Computed values

Compound	Space group	Case	Theory	Remark	Result
gaseous Pd(allyl)⁺	-	singlet, cation of: (allyl)palladium	ωB97X-D3(BJ)	-	Hirshfeld partial charge on palladium 0.70 e; Hirshfeld charge on the C3H5 (allyl) ligand 0.30 e
cyclo[CH(SiI$_{3}$)CHCHCHCH](a) → Cp(a) + SiI$_{3}$(a) step on a NiSi(111) slab with mixed Ni–Si termination	-	-	optB88-vdW//rev-vdW-DF2	not checked against measurements	reaction energy at infinite separation of the adsorbed species -1.06 eV
Co$_{2}$HfSi$_{2}$	I4/mmm	-	RPBE	not checked against measurements	spin-summed Fermi surface area 24.1 Å⁻²; average carrier speed at the Fermi level 4.73 ×10⁵ m/s; density of states at the Fermi level 0.488 states/(eV atom)
TlCu2Te2	I4/mmm	r2SCAN structure	r²SCAN	-	G/A (ballistic) across (001) 0.123 ×10¹⁵ S/m²; G/A (ballistic) across (100) 0.348 ×10¹⁵ S/m²; G/A (ballistic) across (110) 0.364 ×10¹⁵ S/m²; G/A (ballistic) across (101) 0.338 ×10¹⁵ S/m²; G/A (ballistic) across (111) 0.360 ×10¹⁵ S/m²